Computed values

| compound | space group | system | method | remark | result |
|---|---|---|---|---|---|
| trigonal CdHgSSe | P3m1, No. 156 | (0001)-plane biaxial strain: +2%, cell clamped out of plane | LDA | - | ⟨dNN⟩ 2.574 angstrom; minimum first-shell distance around Se 2.635 angstrom; longest Se bond length in the first coordination shell 2.650 angstrom |
| trigonal MgSnO2 | P3m1, No. 156 | in the MgZnO2 lattice | PBE | - | ⟨dNN⟩ 1.991 angstrom; avg. NN distance at the Sn site (4 neighbors) 2.195 angstrom |
| SnCdSeTe | P4/mmm | on the lattice of SnGeSeTe | PBEsol | - | ⟨dNN⟩ 2.949 angstrom; avg. NN distance at the Cd site (6 neighbors) 2.980 angstrom |
| hexagonal MoTaS4 | P-6m2, No. 187 | in the MoReS4 lattice | PBE+D3(BJ) | - | ⟨dNN⟩ 2.413 angstrom; avg. NN distance at the Ta site (6 neighbors) 2.432 angstrom |
| orthorhombic CoRu | Cmme, No. 67 | in the CoFe lattice | PBE | - | ⟨dNN⟩ 2.375 angstrom; avg. NN distance at the Ru site (8 neighbors) 2.495 angstrom |
| Ag3In3SnSb | Pm | +2.4% biaxial strain in the (010) plane, other dimensions held | r2SCAN | - | ⟨dNN⟩ 2.875 angstrom; minimum first-shell distance around Sb 2.889 angstrom; longest Sb bond length in the first coordination shell 3.034 angstrom |
| rhombohedral La2FeAlO6 | R-3, No. 148 | (0001)-plane biaxial strain: +1.5%, cell clamped out of plane | PBE | not the ground state | ⟨dNN⟩ 2.057 angstrom; minimum first-shell distance around Al 1.946 angstrom; longest Al bond length in the first coordination shell 1.946 angstrom |
| Al2O3 | R3m | +2.4% uniaxial strain along [0001], other dimensions held | PBEsol | - | ⟨dNN⟩ 1.879 angstrom; minimum first-shell distance around Al 1.740 angstrom; longest Al bond length in the first coordination shell 2.010 angstrom |
| GaS (gallium monosulfide) | - | isolated sheet | r2SCAN | - | ⟨dNN⟩ 2.333 angstrom; distance between the outermost atomic planes 4.585 angstrom; unit-cell parameter a 3.588 angstrom; avg. NN distance at the S site (3 neighbors) 2.333 angstrom |
| Sb2S3 (diantimony trisulfide) | - | isolated sheet | PBE | - | ⟨dNN⟩ 2.520 angstrom; distance between the outermost atomic planes 4.985 angstrom; unit-cell parameter a 3.860 angstrom; lattice constant b 11.04 angstrom; mean radius of the first coordination shell around the sulfur site 2.654 angstrom |
| orthorhombic SnHf2N4 | Imma, No. 74 | in the SnGe2N4 lattice | PBE | - | ⟨dNN⟩ 2.001 angstrom; mean radius of the first coordination shell around the hafnium site 2.044 angstrom |
| monoclinic B8N7P | Cm, No. 8 | uniaxially strained by +1.6% along [100], zero transverse strain | PBE | - | ⟨dNN⟩ 1.597 angstrom; minimum first-shell distance around B 1.560 angstrom; longest B bond length in the first coordination shell 1.853 angstrom |